Simulation summary

α-selenious anhydride by DFT-r2SCAN → formation energy -0.7 eV/atom [measured: formation enthalpy -225.4 kJ/mol (298 K)]
SrB4O7 [Pmn21] by DFT-PBE → formation energy -2.6 eV/atom [measured: formation enthalpy -3332.6 kJ/mol, or -2.8783 eV/atom (orthorhombic, 298 K)]